r2SCAN meta-GGA run on Al5Mn24 in I-43m, #217 finished: calculated band gap = 0.00 eV
DD-r2SCANH with spin-orbit coupling run on Pb2OSe in P21/m, #11 finished: calculated band gap = 2.01 eV